DFT results

clean TiN(100), ordered monolayer of the alcohol C4H10O (R-OH → RO* + ½ H2, R = butyl), 2-molecule cell, 4.48 molecules/nm²
functional: r2SCAN+rVV10 on rev-vdW-DF2 geometries
remark: not checked against measurements
energy of reaction per attached molecule starting from the unfunctionalised substrate and the gas (negative if downhill): -1.75 eV
work function of the bare surface: 2.79 eV

adsorbate-free monoclinic ZrO₂(001) surface, ordered monolayer of the amine C12H27N (R-NH2 → RNH2*, R = dodecyl), 1-molecule cell, 3.73 molecules/nm²
functional: optB88-vdW on rev-vdW-DF2 geometries
remark: not checked against measurements; the surface may rebuild to a lower form
energy of reaction per attached molecule starting from the unfunctionalised substrate and the gas (negative if downhill): -2.84 eV

clean MgO(100), ordered monolayer of C6H6O (R-OH → RO* + H*, R = phenyl, H* on a surface anion), 2-molecule cell, 3.25 molecules/nm²
functional: r2SCAN+rVV10 on rev-vdW-DF2 geometries
remark: not checked against measurements; protons moved, so the layer isn't quite the equation's product
energy of reaction per attached molecule starting from the unfunctionalised substrate and the gas (negative if downhill): -1.31 eV

adsorbate-free wurtzite-structure ZnO(10-10), ordered monolayer of the thiol C11H24OS (R-SH → RS* + H*, R = 11-hydroxyundecyl, H* on a surface anion), 2-molecule cell, 3.98 molecules/nm²
functional: r2SCAN+rVV10 on rev-vdW-DF2 geometries
remark: not checked against measurements
energy of reaction per attached molecule starting from the unfunctionalised substrate and the gas (negative if downhill): -2.94 eV

clean RuAl(110), ordered monolayer of the phosphonic acid C6H6F9O3P (R-PO(OH)2 → RPO3H* + ½ H2, R = 1H,1H,2H,2H-perfluorohexyl), 2-molecule cell, 2.28 molecules/nm²
functional: r2SCAN+rVV10 on rev-vdW-DF2 geometries
remark: not checked against measurements; r2SCAN+rVV10's magnetism here may be an artefact
energy of reaction per attached molecule starting from the unfunctionalised substrate and the gas (negative if downhill): -2.54 eV
work function of the bare surface: 4.82 eV

clean GaN(10-10), ordered monolayer of the thiol C11H22S (R-SH → RS* + H*, R = undec-10-enyl, H* on a surface anion), 1-molecule cell, 3.04 molecules/nm²
functional: optB88-vdW on rev-vdW-DF2 geometries
remark: not checked against measurements
energy of reaction per attached molecule starting from the unfunctionalised substrate and the gas (negative if downhill): -3.97 eV

Cu(100) (clean surface), ordered monolayer of the phosphonic acid C6H6F9O3P (R-PO(OH)2 → RPO3H* + ½ H2, R = 1H,1H,2H,2H-perfluorohexyl), 1-molecule cell, 3.16 molecules/nm²
functional: BEEF-vdW on rev-vdW-DF2 geometries
remark: not checked against measurements
energy of reaction per attached molecule starting from the unfunctionalised substrate and the gas (negative if downhill): -1.56 eV
work function of the bare surface: 4.73 eV

bare tetragonal SrTiO3(001), TiO2-ended, ordered monolayer of the thiol C12H26S (R-SH → RS* + H*, R = dodecyl, H* on a surface anion), 3.3 molecules per nm², 1 per cell
functional: r2SCAN+rVV10 on rev-vdW-DF2 geometries
remark: not checked against measurements
energy of reaction per attached molecule starting from the unfunctionalised substrate and the gas (negative if downhill): -2.03 eV